Calculated properties

| crystal | space group | system | theory | remark | result |
|---|---|---|---|---|---|
| amorphous InGaZnO_x (In/Ga/Zn molar ratio 2/3/1) | - | O atom (bonded to 1 In, 1 Ga and 1 Zn; 3.61 Å from the defect) at interstitial H (charge -1; as H on metal; nearest metals Ga at 1.6 Å, In at 1.9 Å, Ga at 2.9 Å, In at 3.3 Å and Ga at 3.4 Å) | r2SCAN meta-GGA | not checked against measurements; a learned potential made the glass; usually not the lowest form at this charge; includes a lasting rearrangement of the glass; without the cell's charged background, about 0.2 eV higher per unit of positive charge; with the core hole its sign may differ | initial-state ΔBE(O 1s) vs. the O mean in the defect-free film -0.37 eV; initial-state ΔBE(O 1s) vs. the same atom without the defect -0.06 eV |
| bare MgO(100) | - | one impact of a neutral 5 eV H atom, incident along the normal, aimed at a point 0.1 Å from the highest Mg atom, on a line that passes 0.10 Å from Mg at the top and 0.09 Å from O 2.1 Å below the top, slab at 0 K | r2SCAN molecular dynamics | not checked against measurements; one trajectory, not a mean | no. of slab bonds still broken at the end 0.00 |
| W on Ni's site in amorphous Ni55W45 | - | mean over sites | RPBE on r2SCAN geometries | the same calculation in r2SCAN missed its lab check; a learned potential made the glass; only 1 site gave a value; sites were chosen for an easy hop of the host's atom | vacancy-hop activation energy relative to Ni self-diffusion (migration barrier difference minus binding energy) -0.15 eV |
| alpha-gallium oxide | R$\bar{3}$c, no. 167 | erbium at the gallium position | HSE06 hybrid DFT | - | distance between Er and its nearest neighbor O in the 0 charge state 2.10 angstrom; Er dopant offset from the lattice site at q = 0 0.19 angstrom |
| the reaction MoO2I* → MoOI* + O* on Mo/Si-terminated tetragonal MoSi2(110) | - | - | r2SCAN+rVV10//rev-vdW-DF2 | this method puts whole depositions too far uphill | reaction energy with each species adsorbed separately -0.25 eV |
| α-cristobalite SiO2(101) with 4.9 single silanols per nm² | - | band of the antisymmetric deformation of CH3 bonded to C (mixed with the scissor of CH2 bonded to C and N; 4 modes per cell) at the reacting site after the step O-SiMe3* + SiH2(NEt2)2 → O-SiH2(NEt2)* + SiMe3(NEt2) (earlier: SiMe3(NMe2) binds at O-H and loses NMe2 as HNMe2), 1.6 nm² cell | rev-vdW-DF2 | such values missed their lab check in r2SCAN+rVV10; the product may have lower forms | ω$_{harm}$ (intensity-weighted mean) 1446 cm-1 |
| gas-phase dissociative ionization e⁻ + Nb(iPr)Cl4 → Nb(iPr)Cl3 + Cl⁺ + 2 e⁻ | - | - | ωB97M-V//ωB97X-D3(BJ) | not checked against measurements | thermochemical onset at 0 K 16.01 eV |
| amorphous In-Zn oxide (In:Zn = 1:3) | - | O atom (bonded to 2 In and 2 Zn; 3.14 Å from the defect) at an O vacancy (charge 0; the missing O was bonded to 1 In and 3 Zn; nearest metals Zn at 1.8 Å, Zn at 1.9 Å, In at 2.2 Å, Zn at 2.8 Å and Zn at 3.4 Å) | HSE06 on r2SCAN geometries | such values missed their lab check; a learned potential made the glass; the sign means little, as η is near 1 | ¹⁷O quadrupole coupling C_Q (eQV_zz/h) 1.15 MHz |
| amorphous InGaZnO_x (In/Ga/Zn molar ratio 2/1/1) | - | Zn atom (bonded to 3 O and 1 H; to 4 O without the defect; 1.99 Å from the defect) at an O vacancy holding two H (charge +2; as one H on metal and a hydroxyl; the missing O was bonded to 1 In, 2 Ga and 1 Zn; nearest metals Ga at 1.7 Å, Zn at 2.0 Å, In at 2.2 Å, Ga at 2.9 Å and In at 3.8 Å) | HSE06 on r2SCAN geometries | such values missed their lab check; a learned potential made the glass | ⁶⁷Zn quadrupole coupling C_Q (eQV_zz/h) 37.9 MHz |
| corundum (alumina) | - | germanium at the aluminum position complexed with magnesium at the aluminum position, lowest-energy configuration for each charge state | HSE06 hybrid DFT | the pair may not be bound; its two charges lie on unlike sites or axes; not checked against measurements | charge-state transition level (2-/0) referenced to the VBM 6.13 eV; pressure derivative of the (0/-2) level position above the valence-band maximum 38 meV/GPa; shift per unit pressure of the (0/-2) trap depth measured from the conduction band edge, E$_{C}$ − E$_{T}$ 13 meV/GPa |
| gas-phase dissociation TeMePh → TePh + CH3 | - | - | B2GP-PLYP-D3(BJ)//ωB97X-D3(BJ) | not checked against measurements | bond dissociation energy (BDE) at 0 K 2.12 eV |
| Hf$_{0.5}$Zr$_{0.5}$O$_{2}$:Zn (Pca2₁, 3.12% cation-site substitution, 1.56% of O sites vacant for charge balance) | - | (001) epitaxial film, biaxial strain of 0%, alloy modelled by one Zr$_{16}$Hf$_{15}$ZnO$_{63}$ SQS, spatially uniform switching by oxygen transit through the metal planes, via Pbcm | r2SCAN meta-GGA | the same calculation in r2SCAN+rVV10 missed its lab check; real films switch at far lower fields | E$_{c}$ (intrinsic, max. path slope, forward) 16.3 MV/cm; intrinsic coercive field for backward switching, from the steepest slope of the energy path 16.3 MV/cm |
| monoclinic hafnium oxide | P2$_{1}$/c, no. 14 | tungsten at the hafnium position complexed with an oxygen vacancy defect, charge -1, spin 3/2, on the O site with 3 Hf at a mean 2.08 Å, about C1 symmetry, nucleus: O with 1 W at 2.13 Å and 3 Hf at 2.13 to 2.21 Å, 2.13 Å from the atom with the most spin | HSE06 hybrid DFT | - | ¹⁷O HFC principal value A$_{ii}$ (lowest in magnitude) 2.99 MHz; ¹⁷O principal hyperfine coupling constant (middle by magnitude) -4.63 MHz; principal component of A(¹⁷O) with the largest absolute value -5.15 MHz; A$_{iso}$^core(¹⁷O) 2.67 MHz |
| wurtzite GaN | P63mc | Mn on Ga's site next to Sn on Ga's site, charge 0, spin 5/2, about C1 symmetry, nucleus: Ga with 4 N at 1.90 to 1.96 Å, 3.14 Å from the atom with the most spin | PBEsol on HSE06 geometries | the isotropic part lacks core polarization | gallium-69 contact hyperfine constant 11.0 MHz; b(⁶⁹Ga) (axial hf term, A∥ = a + 2b) 0.62 MHz |
| free-standing wz-AlN(0001) (bulk space group P6_3mc, thickness of 7 cation layers) | - | 2×2 cell, 3 pairs of OH⁻ (+ face) and H⁺ (− face), 1 Al → Lu per 33 Å² cell, dopants mid-film in the middle layers | r2SCAN+rVV10 | not checked against measurements | effective coordination number averaged over Lu sites 4.0; average Lu bond length 2.088 angstrom; mean Bader charge q$_{B}$ of lutetium 1.80 e; mean per-bond change in bond vector at large distances from the dopants 0.01 angstrom |
| Al(hfac)I adsorbed on Al/Cu-terminated θ-CuAl2(101) | - | hfac: hexafluoroacetylacetonate | rev-vdW-DF2 | - | shortest interfacial Al–Cu bond, adsorbate Al to surface Cu 2.37 angstrom; shortest bond between an Al atom of the adsorbate and an Al atom of the surface 2.92 angstrom; shortest interfacial O–Al bond, adsorbate O to surface Al 1.98 angstrom; shortest interfacial C–Al bond, adsorbate C to surface Al 2.14 angstrom; Al–I bond distance in the adsorbate 2.50 angstrom; d$_{max}$(Al-O) within the adsorbate 1.87 angstrom |
| W(CH$_{3}$)$_{3}$F$_{3}$ + Al(CH$_{3}$)$_{3}$ → W(CH$_{3}$)$_{4}$F$_{2}$ + Al(CH$_{3}$)$_{2}$F (gas-phase ligand exchange) | - | - | ωB97X-D3(BJ) | - | reacting W-F bond length in reactant 1 1.86 angstrom; BO_Mayer(W–F) of the reacting bond in reactant 1 1.04; Hirshfeld atomic charge on tungsten in reactant 1 0.80 e; r(Al-C) for the reacting bond of reactant 2 1.96 angstrom; Mayer bond order of the second reactant's reacting aluminum–carbon bond 1.05; Hirshfeld charge of the aluminum atom in the second reactant 0.59 e |
| Na-doped antipolar orthorhombic Pbca ZrO$_{2}$ with 6.25% Na on the cation sites and 4.69% charge-compensating O vacancies on the O sites | - | cell and ions relaxed to zero stress, single Zr$_{30}$Na$_{2}$O$_{61}$ SQS cell | GGA-PBEsol | not checked against measurements | smallest pseudocubic lattice constant 5.020 angstrom; median of the three pseudocubic lattice parameters 5.123 angstrom; largest of the three pseudocubic cell lengths 5.240 angstrom |
| amorphous In-Zn oxide (In:Zn = 1:5) | - | O atom (bonded to 4 Zn; 2.76 Å from the defect) at interstitial H (charge -1; as H on metal; nearest metals Zn at 1.7 Å, Zn at 1.7 Å, Zn at 2.9 Å, Zn at 3.1 Å and Zn at 3.2 Å) | r2SCAN meta-GGA | such values missed their lab check; a learned potential made the glass; usually not the lowest form at this charge | ¹⁷O quadrupole coupling C_Q (eQV_zz/h) 2.16 MHz; electric field gradient asymmetry parameter 0.89 |
| NbAl3 | I4/mmm | Zn on Nb's site | RPBE on r2SCAN geometries | not checked against measurements | dissolution energy of Zn with elemental bulk Zn and Nb as reference states 2.82 eV |
| gaseous RhF2(OH) | - | name: difluoro(hydroxo)rhodium | G0W0@ωB97X-D3(BJ)//ωB97X-D3(BJ) | not checked against measurements | binding energy of occupied level 19, counted from the highest, with levels of like energy grouped 17.8 eV; binding energy of occupied level 20, counted from the highest, with levels of like energy grouped 31.4 eV; binding energy of occupied level 21, counted from the highest, with levels of like energy grouped 35.7 eV; binding energy of occupied level 22, counted from the highest, with levels of like energy grouped 36.3 eV |
| freestanding ZrO$_{2}$ membrane with (110) faces and 6 cation layers, derived from the tetragonal P42/nmc polymorph | - | top and bottom surfaces each with 1 additional O bonded as peroxide per 26 Å² in-plane cell, indices in the 3.6 × 3.6 × 5.2 Å basis | r2SCAN+rVV10 | not checked against measurements; it may have no barrier to the lower form; only metastable | excess energy over the most stable geometry identified for the same slab 117 meV per cation |
| amorphous Ga-Zn-O with Ga:Zn = 1:2 | - | O atom (bonded to 1 Ga and 3 Zn at 1.93 to 2.04 Å), defect-free, melt-quenched sample 5 | r2SCAN meta-GGA | such values missed their lab check; a learned potential made the glass | ¹⁷O quadrupole coupling C_Q (eQV_zz/h) -2.09 MHz; electric field gradient asymmetry parameter 0.46 |
| aqueous oxidation of the Si(OH)F-Si back bond at an edge site of an H-capped Si10 cluster modelling silicon (100), by H$_{2}$O$_{2}$ with HCl | - | 3 additional explicit water molecules, 1 M preassociated etchant, stepwise oxidation | ωB97M-V/C-PCM//B3LYP-D4 | this method missed its lab check; in ωB97M-V/SMD it lies below a neighboring minimum, so is no barrier from that side | G(TS1) − ΣG(isolated reactants) at 25 °C (Si–O bond formation and 2 H transfers) 50.9 kJ mol⁻¹ |